Calculated properties

transition-state theory on ωB97M-V//r2SCAN+rVV10 gives the reaction [C2H5O]* + MoO2Cl2 → Cl* + [C2H5O]MoO2Cl at a full inhibitor layer of ethanol (bound by EtOH + OH* → C2H5O* + H2O; 3.4 per nm²) on amorphous MoO3 with 4.1 × 10¹⁴ OH/cm² (model of Mo native oxide) (1.46 nm² supercell, gas pressure 10 Pa) (remark: not checked against measurements; a structure isn't fully relaxed; from a constrained structure, not a true saddle; one patch of a glass that a learned potential made; with estimated vibrations) an Arrhenius activation energy referenced to the adsorbed state at 400 °C of 0.42 eV, a lg(k/s⁻¹) for the reaction starting from the adsorbed state, 400 °C of 10.1, a common logarithm of the rate coefficient for the reverse process (per second) at 400 °C of 11.3 and a log10 of the fraction of impinging molecules that react at 400 °C of -2.7.
transition-state theory on rev-vdW-DF2//r2SCAN+rVV10 gives the reaction O-H* + Si(nPr)Cl3 → O-Si(nPr)Cl2* + HCl (Si(nPr)Cl3 = trichloro(propyl)silane) on amorphous HfO2 with 6.7 OH per nm² (1.19 nm² cell, gas at 10 Pa) (remark: this method missed its lab check on sticking probabilities; a higher saddle may lie on the way; includes a rearrangement of the surface; one patch of a glass that a learned potential made; other bonds change too; the saddle may be that of another motion) an Arrhenius activation energy referenced to the adsorbed state at 250 °C of 0.37 eV and a lg(k/s⁻¹) for the reaction starting from the adsorbed state, 250 °C of 9.6.
rev-vdW-DF2//r2SCAN+rVV10 predicts that the reaction CoCp2 → C10H9Co* + H* (by C-H scission; CoCp2 = bis(cyclopentadienyl)cobalt) at a full inhibitor layer of acetic acid (bound by AcOH → C2H3O2* + ½ H2; 7.6 per nm²) on clean (0001) surface of ruthenium (slab cell with a surface area of 1.57 nm²) (remark: not checked against measurements; from a constrained structure, not a true saddle; the inhibitors move aside, over an unknown barrier) has a TS energy relative to separated reactants of 5.31 eV, an activation energy from the adsorbed state of 5.61 eV and a change in transition-state energy due to the inhibitor (inhibited − uninhibited, most favorable site on each) of 6.75 eV.
optB88-vdW//r2SCAN+rVV10 gives the reaction MoCl5 → MoCl4* + Cl* at a full inhibitor layer of isopropanol (bound by iPrOH → C3H7O* + ½ H2; 5.0 per nm²) on bare TiN(100) (1.78 nm² cell) (remark: not checked against measurements; from a constrained structure, not a true saddle) a TS energy relative to separated reactants of -1.52 eV and a change in transition-state energy due to the inhibitor (inhibited − uninhibited, most favorable site on each) of 3.54 eV.
transition-state theory on rev-vdW-DF2//r2SCAN+rVV10 predicts that H2 adsorbed on hydroxylated monoclinic ZrO2(-111), with 4.5 bridging OH per nm², carrying the product of O-H* + Mo(MeCp)(CO)2(NO) → O-Mo(CO)2(NO)* + MeCpH (slab cell with a surface area of 1.33 nm²) (remark: not checked against measurements; the reference surface relaxed to a lower form) has a log10(k_des/s⁻¹) for molecular desorption at 150 °C of 12.3, a log10(k_des/s⁻¹) for molecular desorption at 250 °C of 12.3, a log10(k_des/s⁻¹) for molecular desorption at 350 °C of 12.2 and a log10(k_des/s⁻¹) for molecular desorption at 450 °C of 12.2.
optB88-vdW//r2SCAN+rVV10 gives the reaction Hf(MeCp)2Me2 → Hf(MeCp)Me2* + MeCp* (Hf(MeCp)2Me2 = dimethylbis(methylcyclopentadienyl)hafnium) on clean (111) surface of copper (slab cell with a surface area of 1.48 nm²) (remark: not checked against measurements) a reaction energy with the products still adsorbed and the surface annealed, referenced to the separated reactants of -0.77 eV.
transition-state theory on r2SCAN+rVV10 predicts that MoCl5 adsorbed on bare (001) surface of tetragonal β-Mo2N-type W2N (slab cell with a surface area of 1.46 nm²) (remark: not checked against measurements; the slab has a lower form) has an Arrhenius parameter Ea of molecular desorption at 250 °C of 8.10 eV, a log10 of the pre-exponential factor for molecular desorption in s⁻¹ at 250 °C of 19.6, a log10(k_des/s⁻¹) for molecular desorption at 150 °C of -76.8, a log10(k_des/s⁻¹) for molecular desorption at 250 °C of -58.4, a log10(k_des/s⁻¹) for molecular desorption at 350 °C of -45.9 and a log10(k_des/s⁻¹) for molecular desorption at 450 °C of -36.9.
r2SCAN+rVV10 predicts that the reaction Mo(PhEt)2 → Mo(PhEt)* + PhEt (with further changes of bonds; Mo(PhEt)2 = bis(ethylbenzene)molybdenum) on dried a-SiO2 with strained, exposed Si sites and 1.4 free OH/nm² (slab cell with a surface area of 1.45 nm²) (remark: one patch of a glass that a learned potential made; other bonds change too; the slab has a lower form) has a final-state (FS) bond length of the new Mo–O bond of 1.86 angstrom.
r2SCAN+rVV10 gives the reaction Ru(tmm)(CO)3 → Ru(tmm)(CO)2* + CO (Ru(tmm)(CO)3 = tricarbonyl(trimethylenemethane)ruthenium) at a full inhibitor layer of butanethiol (bound by BuSH + NH2* → C4H9S* + NH3; 3.4 per nm²), less one molecule per cell, on NH2/H-terminated Si(100)-(2×1) (one of each per dimer, all NH2 on the same side of the dimer row) (slab cell with a surface area of 1.18 nm²) (remark: an unconfirmed saddle) a transition-state Ru–N distance (reacting atoms) of 2.83 angstrom and a transition-state Ru–C distance (reacting atoms) of 2.61 angstrom.
transition-state theory on HSE06-D3(BJ)//r2SCAN+rVV10 gives the reaction HfCp(NMe2)3 → Hf(C5H5)(NMe2)2* + NMe2* (HfCp(NMe2)3 = (cyclopentadienyl)tris(dimethylamido)hafnium) on wurtzite CoO(0001) with 5.7 bridging OH per nm² (a model of native cobalt oxide) (1.40 nm² supercell, gas pressure 10 Pa) (remark: r2SCAN+rVV10 missed its lab check on sticking probabilities; a lower path may exist; includes a rearrangement of the surface; the product can fall back, so it assumes a further step that takes 1 s; with estimated vibrations) a log10(r_net / s⁻¹) per site at 150 °C, competing reactions neglected of -0.4, a log10(r_net / s⁻¹) per site at 250 °C, competing reactions neglected of -4.0, a log10(r_net / s⁻¹) per site at 350 °C, competing reactions neglected of -6.4 and a log10(r_net / s⁻¹) per site at 450 °C, competing reactions neglected of -8.2.
r2SCAN+rVV10 predicts that the reaction MoCl5 → MoCl4* + Cl* at a full inhibitor layer of aniline (bound by aniline + OH* → C6H6N* + H2O; 3.3 per nm²) on hydroxylated hexagonal La2O3(0001), with 10.0 OH per nm² (1.20 nm² cell) (remark: not checked against measurements; a higher saddle may lie on the way; an unconfirmed saddle; other bonds change too; the inhibitors move aside, over an unknown barrier; the slab has a lower form; the surface has many forms, and lower ones may exist) has a TS energy relative to separated reactants of -0.44 eV and a change in transition-state energy due to the inhibitor (inhibited − uninhibited, most favorable site on each) of 3.75 eV.
transition-state theory on rev-vdW-DF2//r2SCAN+rVV10 predicts that the reaction O-H* + Ru(EtCp)(dmpd) → O-Ru(dmpd)* + EtCpH (Ru(EtCp)(dmpd) = (2,4-dimethylpentadienyl)(ethylcyclopentadienyl)ruthenium) on amorphous TiO2 with 4.1 OH per nm² (1.46 nm² cell, gas at 10 Pa) (remark: this method missed its lab check on sticking probabilities; one patch of a glass that a learned potential made) has a lg(k/s⁻¹) for the reaction starting from the adsorbed state, 250 °C of -2.5.
rev-vdW-DF2//r2SCAN+rVV10 predicts that the reaction AlCl3 → AlCl2* + Cl* at a full inhibitor layer of aniline (bound by aniline → C6H6N* + ½ H2; 2.6 per nm²) on bare Mo(110) (1.54 nm² cell) (remark: not checked against measurements; the inhibitors move aside, over an unknown barrier) has a TS energy relative to separated reactants of 0.39 eV, an activation energy from the adsorbed state of 2.01 eV, a change in transition-state energy due to the inhibitor (inhibited − uninhibited, most favorable site on each) of 2.81 eV and a reaction energy with the products still adsorbed, referenced to the separated reactants of -0.21 eV.
rev-vdW-DF2//r2SCAN+rVV10 predicts that the reaction MoCl5 → MoCl4* + Cl* on (0001) surface of cobalt with all fcc hollow sites occupied by hydrogen atoms (slab cell with a surface area of 0.84 nm²) (remark: r2SCAN+rVV10 missed its lab check on barriers; the saddle may be that of another motion) has a TS energy relative to separated reactants of 0.22 eV.
transition-state theory on r2SCAN+rVV10 predicts that the reaction O-[C4H12NSi]* + MoO2(acac)2 → O-MoO(acac)2(O[C4H12NSi])* (MoO2(acac)2 = bis(acetylacetonato)dioxomolybdenum) at a full inhibitor layer of bis(dimethylamino)dimethylsilane (bound by SiMe2(NMe2)2 + H* → SiC4H12N* + C2H7N; 1.8 per nm²), less one molecule per cell, on amorphous Al2O3 film surface with an areal OH density of 7.2/nm² (1.11 nm² supercell, gas pressure 10 Pa) (remark: not checked against measurements; crowded by its periodic images; from a constrained structure, not a true saddle; one patch of a glass that a learned potential made; the slab has a lower form; with estimated vibrations) has a log10 of the frequency factor for reaction of the adsorbed molecule in s⁻¹ at 250 °C of 13.1.
transition-state theory on r2SCAN+rVV10 gives the reaction Si-H* + Ru(dmbd)(CO)3 → Si-Ru(CO)3(dmbd·H)* (Ru(dmbd)(CO)3 = tricarbonyl(2,3-dimethylbutadiene)ruthenium) on β-Si3N4(0001) with 6.0 Si-H and 6.0 NH per nm² (1.50 nm² cell, gas at 10 Pa) (remark: this method missed its lab check on sticking probabilities; with estimated vibrations) a log10 of the frequency factor for reaction of the adsorbed molecule in s⁻¹ at 250 °C of 13.3 and a lg(k/s⁻¹) for the reaction starting from the adsorbed state, 250 °C of -5.7.
transition-state theory on r2SCAN+rVV10 gives the reaction [C2H3O2]H* + Ru(EtCp)2 → [C2H3O2]Ru(EtCp)* + EtCpH (Ru(EtCp)2 = bis(ethylcyclopentadienyl)ruthenium) at a full inhibitor layer of acetic acid (bound by AcOH + OH* → C2H3O2* + H2O; 3.9 per nm²) on amorphous Ta2O5 with 4.7 OH per nm² (1.27 nm² cell, gas at 10 Pa) (remark: not checked against measurements; one patch of a glass that a learned potential made; the reference layer relaxed to a lower form; the slab has a lower form; with estimated vibrations) a log10 of the attempt frequency for desorption of the volatile product in s⁻¹ at 250 °C of 17.8.
r2SCAN+rVV10 predicts that the reaction O-H* + Si(nPr)(OMe)3 → O-Si(nPr)(OMe)2* + MeOH (Si(nPr)(OMe)3 = trimethoxy(propyl)silane) on amorphous WO3 with 4.1 OH/nm² (model of the native oxide on W) (slab cell with a surface area of 1.46 nm²) (remark: this method missed its lab check on barriers; a higher saddle may lie on the way; an approximate top, which may be no true saddle; one patch of a glass that a learned potential made) has an activation energy from the adsorbed state of 0.74 eV and a TS energy relative to separated reactants of -0.52 eV.
r2SCAN+rVV10 gives tetrakis(dimethylamido)hafnium adsorbed on a full inhibitor layer of octylphosphonic acid (bound by OctPO3H2 → PC8H18O3* + ½ H2; 5.4 per nm²) on clean (110) surface of tungsten (slab cell with a surface area of 1.48 nm²) (remark: not checked against measurements) a molecular adsorption energy (negative if bound) of -0.60 eV.
r2SCAN+rVV10 gives (cyclopentadienyl)tris(dimethylamido)hafnium adsorbed on Si0.5Ge0.5(100)-(2×1), with one H on each dimer atom (1.22 nm² cell) (remark: one random arrangement of the alloy) a shortest adsorbate–surface N–H distance (N of the adsorbate, H of the surface) of 2.48 angstrom.